With SevenNet-l3i5 (machine-learned potential), we obtain for α-Sr a bulk elastic modulus of 10 GPa. Experiment gives Sr (Fm-3m) a bulk modulus of 11.6 GPa (298 K, isothermal).
With PET-OMAD-S (machine-learned potential), we obtain for ordered CdSe0.75S0.25 (Cm) a bulk elastic modulus of 53 GPa.